Simulation summary

(100) surface of θ (C2/m) Al2O3, with water at a chemical potential of -1.0 eV from a free molecule's energy at 0 K, lowest termination found / r2SCAN+rVV10 (remark: not checked against measurements) / surface energy 1.00 J/m² / water coverage 0 H2O per nm²
supported Al_5 cluster on bare TiN(100), before reaction with the surface / RPBE (remark: the same calculation in r2SCAN+rVV10 missed its lab check; a larger cell may hold a lower, longer shape) / energy of the heaped or upright form less the flat-lying form 0.08 eV